Calculated properties

| compound | symmetry | method | plasma energy ħω_p [eV] | root-mean-square Fermi velocity [×10⁵ m/s] | ρλ [×10⁻¹⁶ Ω m²] | min. plasma freq. [eV] | largest intraband plasma frequency [eV] | ρλ product along the best axis [×10⁻¹⁶ Ω m²] |
|---|---|---|---|---|---|---|---|---|
| orthorhombic Nb4W3Mo | #47 | DFT-r2SCAN | 7.64 | 8.39 | 7.41 | 7.02 | 8.13 | 6.48 |